Within HSE06 ΔSCF, a Zr atom (bonded to 6 O at 1.98 to 2.25 Å; 2.5 Å from the defect's centre; 6.5 Å into the orthorhombic Hf0.5Zr0.5O2 from the other interface) at an O vacancy (charge +2; 4.5 Å into the orthorhombic Hf0.5Zr0.5O2 from the interface) in a stack of orthorhombic-phase (100) Hf0.5Zr0.5O2 on top of a-SiO2 (remark: atoms' shifts narrowly missed their lab check; one small model of the interface; the alloy is an ordered stand-in; includes a wider rearrangement of the stack) is found to have a XPS binding-energy shift of Zr 3d from the same atom's defect-free value of 0.21 eV.
Within HSE06 ΔSCF on r2SCAN geometries, the V_O–La_Zr complex in ordered Hf0.5Zr0.5O2 (space group Pc) (polar orthorhombic phase, Hf and Zr in alternate (001) planes, charge -3, on the O site with 2 Zr at 2.04 to 2.16 Å and 1 Hf at 2.13 Å, atom: Zr with 6 O at 2.11 to 2.35 Å, 2.1 Å from the defect) (remark: such values missed their lab check, which had only other elements) is found to have a Zr 3d core-level shift relative to the perfect crystal of -2.98 eV.
The point defect La_Zr in zircon-type ZrSiO4 (charge -1, atom: Zr with 8 O at 2.12 to 2.39 Å, 3.7 Å from the defect) was studied in HSE06 ΔSCF on r2SCAN geometries (remark: such values missed their lab check, which had only other elements), where its Zr 3d core-level shift relative to the perfect crystal equals -0.29 eV.
Zr on Hf's site next to interstitial N in monoclinic HfO2 (space group P21/c) (charge +3, atom: Zr with 6 O at 1.99 to 2.31 Å and 1 N at 2.36 Å, part of the defect) was studied in PBEsol ΔSCF on r2SCAN geometries (remark: such values missed their lab check, which had only other elements), where its Zr 3d core-level binding energy shift relative to substitutional Zr on the Hf site in charge state 0 equals 0.22 eV.
The Zr_Al–Si_Al complex in α-alumina (space group R-3c) (charge -2, atom: Zr with 6 O at 1.99 to 2.25 Å, part of the defect) was studied in HSE06 ΔSCF on r2SCAN geometries (remark: such values missed their lab check, which had only other elements; less sure, as charge may have moved towards the hole), where its Zr 3d core-level binding energy shift relative to substitutional Zr on the Al site in charge state +1 equals -3.44 eV.